Computed values

[r²SCAN] trigonal magnesium zinc oxide Mg2ZnO3 (P-3m1, No. 164), biaxially strained by +2.4% in the (0001) plane, cell otherwise fixed: calculated minimum vertical band gap = 3.680 eV